First-principles data

At the PBE level, ordered Ge₀.₁₂₅Si₀.₈₇₅ (P4̄m2, no. 115) (-1% biaxial strain in the (001) plane) shows an out-of-plane strain normal to (001) of 0.739 %.

According to HSE06@PBE, KYF₄ (R3̄m, no. 166) (+4.5% shear strain between [0001] and [1-100]) has a calculated bandgap of 9.2 eV.

According to TPSS, Zr₂Ti₂CN₃ (R3̄m, no. 166) has a density of states within about 0.2 eV of the Fermi energy of 0.338 states/eV per atom.

At the PBE level, VNbN₂ (P321, no. 150) (on the lattice of TaNbN2) shows a density of states within about 0.4 eV of the Fermi energy of 0.303 states/eV per atom.

At the PBEsol level, La₂NiSi₆ (Amm2, no. 38) shows a volume of 19 Å³/atom.

At the PBE+D3(BJ) level, W₂MoReSe₈ (P3m1, no. 156) (-1.5% biaxial strain in the (10-10) plane) shows a calculated bandgap of 0.0 eV.

At the vdW-DF-cx level, TaWMo₂P₄ (Pmm2, no. 25) (remark: doubtful: it includes the strain energy of another functional's geometry) shows a ΔE_f of -0.7 eV/atom.

According to MACE-MPA-0 (machine-learned potential), YScTa₂O₈ (C2, no. 5) (+4.5% shear strain between [100] and [010]) has an E(ε) − E(0) of 2.072 meV/atom and a shear stress component of 1.246 GPa.

At the MEAM (force field) level, L12 PtNi₃ (Pm3̄m, no. 221) (at 2 GPa) shows a frequency of the lowest Γ-point optical mode (negative values denote imaginary frequencies) of 163.7 cm⁻¹.

According to PBE, a 2D form of ordered In₀.₇₅Ga₀.₂₅Se (+4.8% uniaxial strain in its plane, at right angles to a shortest lattice vector, other dimensions held) has an EA of 4.8 eV.

According to PBEsol, a 2D form of ZrHf₂S₆ has a calculated smallest direct gap of 1.154 eV.

At the rSCAN level, a sheet of AlIn4GaTe3Se3 (+1.5% biaxial strain in its plane) (remark: doubtful) shows a valence band maximum below the vacuum level of 5.7 eV.